First-principles data

## tantalum palladium selenide (Ta2PdSe6) in C2/m, neutral vacant tantalum site, 27-atom cell, chemical potentials of the pure elements
rVV10 results
formation enthalpy: 4.7 eV

## intermetallic ZrVPt6 in P4/mmm, neutral vacant zirconium site, 32 atoms per supercell
r2SCAN results
remark: doubtful
total magnetic moment per cell: 4.603 μB

## GaBNP, indium substituting for gallium in a sheet, sublattice concentration 1/8
r²SCAN+D3(BJ) results
CBM depth below vacuum: 3.9 eV

## titanium niobium tungsten nitride (TiNbW4N6) in Pmm2, neutral vacant titanium site, 48 atoms per supercell
HSE06 results
average DOS within approximately ±0.4 eV of the Fermi level: 0.279 states/eV per atom

## intermetallic LaAu2ZnAl, film, in (100) orientation,, roughly 8 Å in thickness, outermost Al sites occupied by Ge
r2SCAN results
average DOS within approximately ±0.2 eV of the Fermi level: 0.534 states/eV per atom

## Al5Ga3N7As in Cm, magnesium substituting for gallium (site 1 of 3), sublattice concentration 1/6
optB88-vdW results
remark: doubtful: it includes the strain energy of another functional's geometry
energy of substitution: -0.9 eV

## HfZr3S4Se4 in P1, neutral Se vacancy (site 4 of 4), 24-atom cell
HSE06+D3(BJ) results
remark: doubtful: the moment doesn't fit the electron count, so bands are partly filled on this k-mesh
calculated maximum gap around the Fermi energy: 0.364 eV
calculated HOMO-LUMO gap: 0.000 eV
total magnetic moment per cell: 1.5 μB
largest atomic spin magnetic moment: 0.226 μB

## intermetallic Nb3V4Sn2 in P-3m1
PBEsol results
remark: without LO-TO splitting
highest optical phonon frequency at Γ: 281 1/cm

## intermetallic Pd2NiAu in R-3m, (11-20) surface plane, 8.3 Å thick film
r²SCAN+rVV10 results
average DOS within approximately ±0.2 eV of the Fermi level: 0.587 states/eV per atom
spin polarization near the Fermi level: -51.70 %
largest atomic spin magnetic moment: 1.188 μB

## scandium zirconium tantalum oxide (ScZrTaO6) in P42nm, neutral scandium antisite on the zirconium site, 36 atoms per supercell
HSE06 results
calculated maximum gap around the Fermi energy: 4.780 eV
calculated HOMO-LUMO gap: 0.000 eV

## PbBrI in Pnma
r2SCAN results
calculated maximum gap around the Fermi energy: 3.018 eV
calculated HOMO-LUMO gap: 3.018 eV

## intermetallic TiNb in P4/nmm, (110) surface plane, 9.2 Å thick film
PBEsol results
electron work function: 4.6 eV

## manganese gold oxide (MnAuO3) in P21/m, (100) surface plane, 17.8 Å thick film
GAM results
remark: not the ground state
electron work function: 5.6 eV

## copper indium sulfide (CuInS2) in R3m, (11-20) surface plane, 5.8 Å thick film
PBEsol results
E_surf: 0.4 J/m²

## scandium nickel aluminum silicide (Sc3NiAl3Si2) in P-62m, (10-10) surface plane, 22.7 Å thick film
HSE06 results
calculated bandgap: 0.0 eV

## Ti2In5, (100) film, about 10 Å thick
TASK results
remark: doubtful: the cells may be in different spin or electronic states, so their differences needn't come from the stated change
electron work function: 3.5 eV

## plutonium ruthenium carbide (PuRu3C) in Pm-3m
BLYP results
average DOS within approximately ±0.4 eV of the Fermi level: 1.618 states/eV per atom
spin polarization near the Fermi level: 72.18 %
largest atomic spin magnetic moment: 4.485 μB

## intermetallic PdAu2In in I-4m2, neutral palladium antisite on the indium site, 32-atom cell, chemical potentials of the pure elements
r2SCAN results
formation enthalpy: 0.3 eV

## ordered Cd0.6Hg0.4Se in Imm2, chlorine substituting for selenium (site 1 of 3), dopant: Cl, 20%
r2SCAN results
lattice parameter a: 4.363 Å
cell length b: 22.07 Å
c-axis length: 6.281 Å
average distance from the dopant site to its 4 nearest neighbors: 2.854 Å
relative change in mean atomic volume: 3.806 %

## intermetallic Ti9TaPd17 in I4mm
MS-B86bl results
average DOS within approximately ±0.4 eV of the Fermi level: 0.674 states/eV per atom

## Ti7Nb3 in C2/m
PET-OMat-S (machine-learned potential) results
average volume per atom: 17 Å³ per atom

## DyVO4 in I41/a
sX-LDA results
remark: doubtful
largest atomic spin magnetic moment: 5.872 μB
measured: DyVO4 (phase not stated): ordered moment 9.1 μB (for Dy, 1.5 K, Mössbauer spectroscopy)

## NbSr4Sb3O14 in Cm
r2SCAN results
remark: doubtful: the cell and its end members may not have kept one structure
excess enthalpy over a mechanical mixture of Cmc21 Sr2Nb2O7 and Cmc21 Sr2Sb2O7: -6.742 meV/atom

## intermetallic BaMg2Ag4Zn in R-3m, neutral magnesium antisite on the barium site, 32-atom cell, chemical potentials of the pure elements
r²SCAN+SOC results
remark: doubtful: it includes the strain energy of another functional's geometry
formation enthalpy: 1.6 eV